Simulation summary

Q: What does HSE06 on r²SCAN geometries give for an O atom (bonded to 4 In; 2.47 Å from the defect) at an O vacancy (charge +2; the missing O was bonded to 4 In; nearest metals In at 2.1 Å, In at 2.2 Å, In at 2.5 Å, In at 2.7 Å and In at 3.0 Å) in a-InGaZnO (In:Ga:Zn = 10:1:1) (remark: such values missed their lab check; a learned potential made the glass; includes a lasting rearrangement of the glass)?
A: The ¹⁷O quadrupole coupling constant (C_Q) is -1.46 MHz.

Q: What does HSE06 on r²SCAN geometries give for an O atom (bonded to 2 In and 1 Ga; 3.76 Å from the defect) at interstitial H (charge -1; as H on metal; nearest metals In at 1.8 Å, In at 1.8 Å, Ga at 3.0 Å, Ga at 3.1 Å and In at 3.3 Å) in a-InGaO (In:Ga = 2:1) (remark: such values missed their lab check; a learned potential made the glass; usually not the lowest form at this charge)?
A: The ¹⁷O quadrupole coupling constant (C_Q) is 3.12 MHz.

Task: estimate the HSE06 on r²SCAN geometries result for an O atom (bonded to 2 In and 2 Zn; 2.59 Å from the defect) at an O vacancy (charge +2; the missing O was bonded to 4 In; nearest metals In at 2.3 Å, In at 2.7 Å, In at 2.7 Å, In at 2.8 Å and In at 3.4 Å) in a-InZnO (In:Zn = 5:1) (remark: such values missed their lab check; a learned potential made the glass).
Answer: ¹⁷O quadrupole coupling constant (C_Q) -1.81 MHz

Task: estimate the r²SCAN with semicore states result for an O atom (bonded to 1 In and 2 Ga at 1.86 to 2.20 Å) in a-InGaO (In:Ga = 1:1) (quenched, defect-free, sample ID 6) (remark: such values missed their lab check; a learned potential made the glass).
Answer: ¹⁷O quadrupole coupling constant (C_Q) 4.49 MHz

Q: What does r2SCAN give for an O atom (bonded to 4 In; 3.54 Å from the defect) at an O vacancy (charge +2; the missing O was bonded to 2 In and 2 Zn; nearest metals Zn at 2.1 Å, In at 2.4 Å, Zn at 2.5 Å, In at 2.7 Å and In at 3.2 Å) in amorphous In-Zn oxide (In:Zn = 2:1) (remark: such values missed their lab check; a learned potential made the glass; the sign means little, as η is near 1)?
A: The ¹⁷O quadrupole coupling constant (C_Q) is -2.18 MHz and the η_Q is 0.92.

Task: estimate the r2SCAN result for an O atom (bonded to 3 In and 1 Zn; 3.41 Å from the defect) at an O vacancy with one H 2.0 Å away (charge -1; as H on metal; the missing O was bonded to 1 In and 2 Ga; the metals nearest to the vacant site are In at 1.5 Å, Ga at 2.0 Å, Ga at 2.6 Å, Zn at 3.3 Å and Ga at 3.4 Å) in a-InGaZnO (In:Ga:Zn = 2:3:1) (remark: such values missed their lab check; a learned potential made the glass; it may ionize in a larger cell; metals trap two of the electrons, and in HSE06 such forms are almost never as stable as charge +1).
Answer: ¹⁷O quadrupole coupling constant (C_Q) 2.24 MHz and η_Q 0.34

Task: estimate the LAK on r²SCAN geometries result for an O atom (bonded to 2 Ga and 1 Zn; 2.76 Å from the defect) at interstitial H (charge -1; as H on metal; nearest metals Zn at 1.6 Å, Ga at 1.8 Å, Ga at 2.7 Å, Ga at 2.8 Å and Ga at 2.8 Å) in amorphous Ga-Zn oxide (Ga:Zn = 5:1) (remark: such values missed their lab check; a learned potential made the glass; usually not the lowest form at this charge).
Answer: ¹⁷O quadrupole coupling constant (C_Q) 3.94 MHz

Task: estimate the LAK on r²SCAN geometries result for an O atom (bonded to 1 In, 1 Ga and 1 Zn; to 1 In, 1 Ga and 2 Zn without the defect; 1.76 Å from the defect) at interstitial H (charge -1; as a hydroxyl; nearest metals Zn at 2.3 Å, Zn at 2.4 Å, Zn at 2.5 Å, In at 2.9 Å and Zn at 2.9 Å) in amorphous In-Ga-Zn oxide (In:Ga:Zn = 5:1:6) (remark: such values missed their lab check; a learned potential made the glass; it may ionize in a larger cell; metals trap two of the electrons, and in HSE06 such forms are almost never as stable as charge +1; includes a lasting rearrangement of the glass).
Answer: ¹⁷O quadrupole coupling constant (C_Q) 4.65 MHz

Task: estimate the LAK on r²SCAN geometries result for an O atom (bonded to 3 Ga at 1.88 to 1.97 Å) in amorphous Ga-Zn oxide (Ga:Zn = 1:1) (defect-free, quenched sample 5) (remark: such values missed their lab check; a learned potential made the glass).
Answer: ¹⁷O quadrupole coupling constant (C_Q) 5.58 MHz

Q: What does LAK on r²SCAN geometries give for an O atom (bonded to 4 In; 2.83 Å from the defect) at an O vacancy holding one H (charge +1; as H on metal; the missing O was bonded to 4 In; nearest metals In at 1.9 Å, In at 2.3 Å, In at 2.6 Å, In at 2.8 Å and In at 3.3 Å) in amorphous In-Ga oxide (In:Ga = 3:1) (remark: such values missed their lab check; a learned potential made the glass; the sign means little, as η is near 1)?
A: The ¹⁷O quadrupole coupling constant (C_Q) is 3.23 MHz.

Task: estimate the LAK on r²SCAN geometries result for an O atom (bonded to 1 In and 2 Ga; to 2 In and 2 Ga without the defect; 3.74 Å from the defect) at an O vacancy (charge 0; the missing O was bonded to 2 In and 1 Ga; nearest metals In at 1.8 Å, Ga at 1.8 Å, In at 2.5 Å, Ga at 3.6 Å and Ga at 3.6 Å) in a-InGaO (In:Ga = 1:2) (remark: such values missed their lab check; a learned potential made the glass).
Answer: ¹⁷O quadrupole coupling constant (C_Q) 3.27 MHz

Task: estimate the HSE06 on r²SCAN geometries result for an O atom (bonded to 3 Ga; to 4 Ga without the defect; 2.45 Å from the defect) at an O vacancy with one H 2.4 Å away (charge -1; as H on metal; the missing O was bonded to 4 Ga; the metals nearest to the vacant site are Ga at 1.2 Å, Ga at 1.5 Å, Ga at 3.2 Å, Ga at 3.4 Å and Ga at 3.4 Å) in am-Ga2O3 (remark: such values missed their lab check; a learned potential made the glass; metals trap two of the electrons).
Answer: ¹⁷O quadrupole coupling constant (C_Q) 5.50 MHz

Q: What does r2SCAN give for an O atom (neighbours Zn at 1.88 Å (which has 4 O), Zn at 2.00 Å (4 O), In at 2.03 Å (5 O); 2.5 Å from the defect) at interstitial H (charge -1; as H on metal; nearest metals Zn at 1.7 Å, Zn at 1.7 Å, Zn at 2.1 Å, Zn at 2.6 Å and In at 3.1 Å) in a-InZnO (In:Zn = 1:5) (remark: such values missed their lab check; a learned potential made the glass; usually not the lowest form at this charge)?
A: The ¹⁷O quadrupole coupling constant (C_Q) is 4.40 MHz and the η_Q is 0.82.

Task: estimate the LAK on r²SCAN geometries result for an O atom (bonded to 1 Ga and 2 Zn; 3.02 Å from the defect) at an O vacancy holding two H (charge +2; as one H on metal and a hydroxyl; the missing O was bonded to 1 Ga and 3 Zn; nearest metals Ga at 1.8 Å, Zn at 1.9 Å, Zn at 2.5 Å, Ga at 3.2 Å and Zn at 3.2 Å) in a-GaZnO (Ga:Zn = 1:5) (remark: such values missed their lab check; a learned potential made the glass).
Answer: ¹⁷O quadrupole coupling constant (C_Q) 5.10 MHz

Task: estimate the LAK on r²SCAN geometries result for an O atom (bonded to 2 In, 1 Ga and 1 Zn; 2.54 Å from the defect) at an O vacancy with one H 3.7 Å away (charge -1; as H on metal; the missing O was bonded to 1 In, 1 Ga and 2 Zn; the metals nearest to the vacant site are Zn at 1.6 Å, In at 2.0 Å, In at 2.2 Å, Zn at 2.3 Å and Ga at 3.0 Å) in a-InGaZnO (In:Ga:Zn = 4:2:3) (remark: such values missed their lab check; a learned potential made the glass; it may ionize in a larger cell; metals trap two of the electrons, and in HSE06 such forms are almost never as stable as charge +1).
Answer: ¹⁷O quadrupole coupling constant (C_Q) 2.37 MHz

Task: estimate the HSE06 on r²SCAN geometries result for an O atom (bonded to 2 In and 1 Zn; 2.93 Å from the defect) at interstitial H (charge -1; as H on metal; nearest metals Zn at 1.6 Å, In at 1.9 Å, Zn at 2.5 Å, Ga at 3.5 Å and Ga at 3.5 Å) in am-InGaZnO4 (remark: such values missed their lab check; a learned potential made the glass; usually not the lowest form at this charge).
Answer: ¹⁷O quadrupole coupling constant (C_Q) 5.36 MHz